Simulation summary

| Compound | Symmetry | Case | Functional | Work function φ [eV] |
|---|---|---|---|---|
| Mg5In3 | Fmmm | (110) surface, Mg5In3 termination above Mg5In3 | r2SCAN | 3.78 |
| Fe2Al3 | I4/mmm | (101) surface, half a layer of Al termination above Al and Al | r2SCAN | 3.89 |